Simulation summary

dimolybdenum boride (Cmcm) | r2SCAN meta-GGA | shear modulus: 180 GPa | elastic modulus: 449 GPa